Computed values

formula  space group  system  functional  remark  electrical resistivity in the T → 0 limit [uOhm cm]  specific residual resistivity of the defects ρ_0/c [μΩ cm per % of sites]
elemental rhodium (Rh)  Fm-3m, no. 225  random distribution of Ir on the Rh sublattice, defect-to-lattice-site ratio 5.8:100, frozen ions, orientationally averaged  PBEsol + Kubo-Greenwood  the extrapolation to zero broadening is over 20% unsure; may be somewhat high, as the method gives the perfect crystal a resistivity too; spin-orbit coupling, which is left out, would probably raise it  1.2  0.21
elemental tantalum (Ta)  Im-3m, no. 229  random distribution of Re on the Ta sublattice, defect-to-lattice-site ratio 12.0:100, frozen ions, orientationally averaged  LDA + Kubo-Greenwood on PBEsol geometries  -  10.6  0.88
molybdenum (Mo)  Im-3m, no. 229  random distribution of Ge on the Mo sublattice, defect-to-lattice-site ratio 3.0:100, frozen ions, orientationally averaged  LDA + Kubo-Greenwood on PBEsol geometries  -  20.8  6.9